| Crystal | Space group | Case | Theory | Remark | Result |
|---|---|---|---|---|---|
| Ba6IrPt2 | R-3 | Ag substituting for Ir, 1 in 4 | hybrid DFT (HSE06) | - | density of states within about 0.4 eV of the Fermi energy 0.564 states/eV per atom |
| orthorhombic Ni$_3$Co$_5$ | Cmmm, No. 65 | Pt-for-Co substitution (site 1 of 3), substituted fraction x = 1/20 | r²SCAN+rVV10 | - | density of states within about 0.4 eV of the Fermi energy 0.849 states/eV per atom; near-E$_F$ spin polarization -68.52 %; net magnetic moment of the simulation cell (spin only) 44.21 μB; largest local spin magnetic moment μ$_{spin}$ 1.998 μB |
| tetragonal AlNiRu$_2$TiSi | I4mm, No. 107 | - | DFT (r2SCAN) | - | density of states within about 0.4 eV of the Fermi energy 0.379 states/eV per atom; enthalpy of mixing ΔH$_{mix}$ from the P4mm end members TiRu$_2$NiAl$_2$ and TiRu$_2$NiSi$_2$ -33.18 meV/atom |
| monoclinic Pd$_4$GeSi$_3$ | Pm, No. 6 | Ni-for-Si substitution (site 3 of 3), substituted fraction x = 1/12 | HSEsol | doubtful: the average over energy may be far from the value at the Fermi level itself, and can even change the other way | density of states within about 0.4 eV of the Fermi energy 0.203 states/eV per atom |
| La2Ni2Pd4B | I4/mmm | - | MVS | - | density of states within about 0.4 eV of the Fermi energy 0.406 states/eV per atom |
| La2Rh4AgSb3 | P-4m2 | Sr substituting for La, 1 in 8 | DFT (r2SCAN) | - | density of states within about 0.4 eV of the Fermi energy 0.585 states/eV per atom |
| rhombohedral GaPt$_3$Sc$_4$ | R$\bar{3}$m, No. 166 | - | rev-vdW-DF2 | - | density of states within about 0.4 eV of the Fermi energy 0.655 states/eV per atom |
| trigonal PtNi$_5$PdGe$_4$ | P3m1, No. 156 | neutral Pt-on-Ge antisite (7-fold site), 33-atom supercell | DFT (r2SCAN) | - | density of states within about 0.4 eV of the Fermi energy 0.588 states/eV per atom |
| monoclinic Sn$_2$VTiS$_8$ | C2/m, No. 12 | - | DFT (LDA) | - | density of states within about 0.4 eV of the Fermi energy 0.447 states/eV per atom; near-E$_F$ spin polarization 38.49 %; largest local spin magnetic moment μ$_{spin}$ 0.816 μB |
| trigonal Al$_4$V$_8$CN$_3$ | P$\bar{3}$m1, No. 164 | - | DFT-PBEsol | - | density of states within about 0.4 eV of the Fermi energy 0.653 states/eV per atom; G$_{Hill}$ 138.9 GPa; aggregate Young's modulus Y (VRH) 335.2 GPa; elastic tensor component C$_{11}$ 358.6 GPa; elastic tensor component C$_{12}$ 76.42 GPa; elastic tensor component C$_{13}$ 123.9 GPa |
| TiAsSe4 | P2/m | - | HSE06+D3(BJ) | - | density of states within about 0.4 eV of the Fermi energy 0.294 states/eV per atom |
| tetragonal Al$_2$AuZr$_2$ | P4/mbm, No. 127 | Pd-for-Au substitution, substituted fraction x = 1/8 | DFT (r2SCAN) | - | density of states within about 0.4 eV of the Fermi energy 0.388 states/eV per atom |
| monoclinic WTiHfGe$_6$ | P2, No. 3 | - | r²SCAN+SOC | - | density of states within about 0.4 eV of the Fermi energy 0.296 states/eV per atom |
| MgNi2Cu3 | C2/m | Pt substituting for Cu, 1 in 18 | hybrid DFT (HSE06) | - | density of states within about 0.4 eV of the Fermi energy 0.418 states/eV per atom |
| cubic PdYBa$_2$O$_6$ | Fm$\bar{3}$m, No. 225 | La-for-Y substitution, substituted fraction x = 1/4 | r²SCAN+SOC | - | density of states within about 0.4 eV of the Fermi energy 0.778 states/eV per atom |
| monoclinic ZrY$_2$CaP$_4$ | P2/m, No. 10 | neutral missing Y atom (site 1 of 2), 32-atom supercell | DFT (LDA) | - | density of states within about 0.4 eV of the Fermi energy 0.356 states/eV per atom |
| trigonal Ga$_2$TaTi$_3$C$_2$ | P3m1, No. 156 | N-for-C substitution (next to 6 Ti), substituted fraction x = 1/8 | hybrid DFT (HSE06) | - | density of states within about 0.4 eV of the Fermi energy 0.227 states/eV per atom |
| orthorhombic CuPd$_8$Ge$_2$ | Immm, No. 71 | - | hybrid DFT (HSE06) | - | density of states within about 0.4 eV of the Fermi energy 0.301 states/eV per atom |
| rhombohedral Y$_8$CTe$_3$S$_3$ | R$\bar{3}$m, No. 166 | neutral H at an interstitial site, 30-atom supercell | DFT (r2SCAN) | - | density of states within about 0.4 eV of the Fermi energy 0.376 states/eV per atom |
| orthorhombic In$_6$Rh$_5$ | Immm, No. 71 | Pb-for-In substitution (12-fold site), doped with 16.7% lead | DFT (r2SCAN) | - | density of states within about 0.4 eV of the Fermi energy 0.451 states/eV per atom |
| tetragonal Ni$_9$Ge$_2$As | P4/mmm, No. 123 | Bi-for-Ge substitution, substituted fraction x = 1/8 | DFT (LDA) | doubtful: the average over energy may be far from the value at the Fermi level itself, and can even change the other way | density of states within about 0.4 eV of the Fermi energy 0.690 states/eV per atom |
| orthorhombic SnSc$_4$Se$_2$S | Imma, No. 74 | - | r²SCAN+SOC | - | density of states within about 0.4 eV of the Fermi energy 0.445 states/eV per atom |
| cubic Co$_4$IrNb | F$\bar{4}$3m, No. 216 | neutral missing Nb atom, 24-atom supercell | vdW-DF-cx | - | density of states within about 0.4 eV of the Fermi energy 1.350 states/eV per atom; near-E$_F$ spin polarization -51.06 %; net magnetic moment of the simulation cell (spin only) 25.09 μB; largest local spin magnetic moment μ$_{spin}$ 1.543 μB |
| orthorhombic W$_3$V | Immm, No. 71 | - | DFT (r2SCAN) | doubtful: the average over energy may be far from the value at the Fermi level itself, and can even change the other way | density of states within about 0.4 eV of the Fermi energy 0.433 states/eV per atom |